Computed values

Crystal  Symmetry  System  Method  N(E) within ~0.2 eV of EF [states/eV per atom]  Fermi velocity averaged over the Fermi surface [10⁵ m/s]
bismuth telluride BiTe  Fm3̄m, no. 225  using the InTe cell parameters  PBEsol  0.675  13.48